First-principles data

Compound; Case; Theory; κ_Eckart (highest TS, 100 °C); κ_Eckart (highest TS, 200 °C); κ_Eckart (highest TS, 300 °C); κ_Eckart (highest TS, 400 °C)
the gas-phase protolysis TiBr4 + H2O2 → Ti(OOH)Br3 + HBr; -; ωB97M-V//ωB97X-D3(BJ); 1.4; 1.2; 1.2; 1.1
gas-phase abstraction Ru(EtCp)2 + OH → Ru(cyclo[C(CHCH3)CHCHCHCH])(EtCp) + H2O; -; ωB97M-V//ωB97X-D3(BJ); 1; 1; 1; 1
gas-phase oxidative addition Mo(CH2CHCH2)Cp(CO) + SiH2Cl2 → MoH(CH2CHCH2)(SiHCl2)Cp(CO); -; ωB97M-V//ωB97X-D3(BJ); 1.2; 1.1; 1.1; 1.1
gas-phase addition of NH3 to WOCl4 to form W(NH2)(OH)Cl4; -; ωB97M-V//ωB97X-D3(BJ); 1.4; 1.2; 1.2; 1.1
gas-phase protolysis WH2Cp2 + HCOOH → WH2(HCOO)Cp + CpH; -; ωB97M-V//ωB97X-D3(BJ); 1; 1; 1; 1
the gas-phase reaction Si(CH3)2(N(CH3)2)2 + cyclo[NHSiH2NHSiH2] → Si(CH3)2(N(CH3)2)(NHSiH2NHSiH2N(CH3)2); "second reactant: a molecular model of a silazane ring of two Si; surface modeled: silicon nitride"; ωB97M-V//ωB97X-D3(BJ); 1; 1; 1; 1
gas-phase ligand exchange Pt(CH3)3Cp + AlH3 → PtH(CH3)2Cp + AlH2(CH3); -; ωB97M-V//ωB97X-D3(BJ); 1.1; 1; 1; 1
gas-phase reaction Si(CH3)2(N(CH3)2)2 + Si(OH)(OSiH3)3 → Si(OH)(CH3)2(N(CH3)2) + Si(OSiH3)3(N(CH3)2); "second reactant: a molecular model of a lone silanol; surface modeled: silica"; ωB97M-V//ωB97X-D3(BJ); 1; 1; 1; 1